| Crystal | Space group | System | Method | Average volume per atom [Å3/atom] |
|---|---|---|---|---|
| BaSb₃ | P2₁/c | P = 2 GPa | DFT (r2SCAN) | 35 |